Task: estimate the r2SCAN+rVV10 + transition-state theory with a kT/h prefactor result for O-vacancy defect near the interface of an amorphous La2O3 film on amorphous SiO2 (1.2 Å into the amorphous SiO2 from interface 1, total charge 0, reaction: Si-Si + H2O → Si-OH + H-Si) (remark: one path at one site in one model; a route with other bond changes is lower; the reactants have a lower arrangement; not checked against measurements).
Answer: log10 of the ZPE-corrected forward rate constant in s⁻¹ at 125 °C -5.7 and log10 of the ZPE-corrected forward rate constant in s⁻¹ at 400 °C 2.1

Q: What does harmonic transition-state theory on r2SCAN+rVV10//rev-vdW-DF2 give for the reaction Al(CH3CH(CH2)CH3)(Cp)* → Al(Cp)* + CH3CH(CH2)CH3* on Al-terminated γ-TiAl(110) (remark: the same calculation in rev-vdW-DF2 missed its lab check on barriers; no saddle, as the path falls straight to the products; the slab's lower magnetic state isn't used)?
A: The log10 k_fwd (s⁻¹) at 200 °C is 10.8, the log10 k_fwd (s⁻¹) at 300 °C is 11.1, the log10 k_fwd (s⁻¹) at 400 °C is 11.2 and the lg(k_rev/s⁻¹) at 300 °C, site-normalised, unit coverages is 9.8.

Task: estimate the r²SCAN result for an In atom (bonded to 5 O; 3.91 Å from the defect) at interstitial H (charge -1; as a hydroxyl; nearest metals Zn at 2.2 Å, In at 2.3 Å, In at 2.6 Å, In at 2.8 Å and In at 3.4 Å) in In-Zn-O in the amorphous phase (In:Zn at. ratio 5:1) (remark: such values missed their lab check, which had only other elements; a learned potential made the glass; it may ionize in a larger cell; metals trap two of the electrons, and in HSE06 such forms are almost never as stable as charge +1).
Answer: nuclear quadrupole interaction constant C_Q(¹¹⁵In) -136 MHz and η (EFG) 0.47

Q: What does HSE give for the vacancy-Si pair (V_{O}–Si_{Hf}) in ordered Hf0.5Zr0.5O2 [Pc, No. 7] (polar orthorhombic phase, Hf and Zr in alternate (001) planes, charge -1, spin 1/2, on the O site with 2 Hf and 1 Zr at a mean 2.11 Å, about C1 symmetry, nucleus: Si with 2 O at 1.72 to 1.73 Å, part of the defect and with the most spin) (remark: the isotropic part lacks core polarization)?
A: The Si-29 contact hyperfine constant is -604 MHz and the ²⁹Si anisotropic HFCC A_aniso (A∥ = A_iso + 2A_aniso) is -57.1 MHz.

Q: What does DD-RSH-CAM give for a substitutional Mo impurity at the Si site in Si2CN4 [Aea2, No. 41]?
A: The highest stable defect charge state is 2 e.

Q: What does HSE06 ΔSCF on r2SCAN+rVV10 geometries give for a surface O atom (bonded to 3 La, and to Si of the adsorbate; 0.2 Å below the adsorbate-free surface's top heavy atom) beside the adsorbed product of the step O-H* + Si2Cl6 → O-Si(SiCl3)Cl2* + HCl (SiCl3 = trichlorosilyl) on hydroxylated hexagonal La2O3(0001), with 10.0 OH per nm² (coverage 0.83 per nm²) (remark: its lab check passed, but had no case like this; one of several forms of this termination; the surface is metastable, as it has a lower form; the substrate's O line converged slowly; the product may have lower forms; a little less sure, as it converged slowly)?
A: The O 1s CLS relative to the substrate component is 1.94 eV.

Task: estimate the GGA-PBEsol result for the band of the bend of OH bonded to Si (mixed with the Si-O stretch of OH bonded to Si; motion of the slab's own bonds; 2 modes per cell) at the reacting site after the step O-HfI3* + H → O-HfI2* + HI (earlier: HfI4 binds at O-H and loses I as HI) on SiO2(101) (α-cristobalite, 4.9 single silanols/nm²) (slab model with a cell area of 1.6 nm²) (remark: such values missed their lab check in r2SCAN+rVV10; the product may have lower forms).
Answer: harmonic vibrational frequency (intensity-weighted average) 903 1/cm

Q: What does r2SCAN+rVV10 give for the reaction Si-O + HBr → Si-Br + H-O of one molecule with one Si-O bond in borophosphosilicate glass with three B and two P to 14 Si (modelled as Si28B6P4O75) (at one 1.6 Å bond picked for a low product, with the attacked Si bonded to 4 O, and the leaving O to 1 B and 1 Si at an angle of 140° to the bond) (remark: the glass is a bond-switching model; rough, as the saddle's unstable mode wasn't resolved)?
A: The zero-point energy (ZPE) contribution to the transition state energy, referenced to the isolated molecule and the empty glass is 0.12 eV.